{"formula": "cleavage of the Sn-O bond of a Sn(OH)3-OGa(OH)2(H2O) model cluster (oxide of In, Ga, Zn or Sn, e.g. IGZO, ITO) by HF in water", "case": "3 extra explicit H2O, [etchant] = 1 M, incoming ligand coordinates to the metal first", "xc": "ωB97M-V/C-PCM//B3LYP-D4", "remark": "this method missed its lab check; the change with temperature is unreliable; the metal has fewer neighbors than in many solids, so may react far more easily than its film; the metal may hold too few waters; ωB97M-V's barriers on metals are below measured ones; forms with a further bridge, which can be much lower, were left out", "log10 of the Eyring rate per bond in s⁻¹ (80 °C, 1 mol/L of etchant)": 3.9}
{"formula": "solid Ti(C6H6NO)2(OtBu)2 (C6H6NO has SMILES [O-]Cc1ccccn1)", "case": "molecular crystal, space group P21/c, 8 formula units per primitive cell", "xc": "r²SCAN-D4//rev-vdW-DF2", "remark": "the same calculation in rev-vdW-DF2 missed its lab check on differences between like compounds", "static sublimation energy (no vibrations) [kJ/mol]": 138.7, "sublimation enthalpy at 298 K (estimated as the static energy minus 2RT) [kJ/mol]": 133.7, "D4 dispersion part of the static sublimation energy [kJ/mol]": 84.6}
{"formula": "elemental silicon", "case": "Te(Si)–Au(Si) center, charge 0, spin 1/2, about Cs symmetry, nucleus: Si with 4 Si at 2.32 to 2.36 Å, 3.84 Å from the atom with the most spin, mean of 2 alike", "xc": "HSE06", "net spin on the atom (in its Voronoi cell) [electrons]": 0.018, "net s spin on the atom (in its PAW sphere) [electrons]": 0.002, "net p spin on the atom (in its PAW sphere) [electrons]": 0.008}
{"formula": "iridium", "sg": "Fm-3m", "case": "(111) cleavage with Bi replacing Ir atoms at the fracture plane, 1 Bi per 4 primitive in-plane unit cells (planar density 3.91 × 10¹⁴ cm⁻²), electrically neutral cell, cleaved between layers initially 2.22 Å apart, Bi on the relaxed fracture surface", "xc": "r2SCAN", "Bader charge of Bi [e]": 0.67, "shortest Bi-Ir distance [Å]": 2.835, "height of Bi above the outermost host atom [Å]": 1.16}